Formula	Symmetry	Method	Remark	Maximum zone-center phonon frequency (no LO-TO splitting) [1/cm]
Ba2STe	R-3m	PBEsol	without LO-TO splitting	170